DFT results

- rutile cell of 16 TiO2 formula units with substitution of 1 In for Ti and 1 Cl for O, lowest-energy arrangement identified, zero stress, space group Cm (No. 8): r2SCAN+rVV10 (remark: not checked against measurements; the rutile cell can't hold a distortion that may lower it) effective coordination number of In 6, largest displacement of In from its ideal site 0.08 Å, largest displacement of O from its ideal site 0.26 Å, largest displacement of Cl from its ideal site 0.19 Å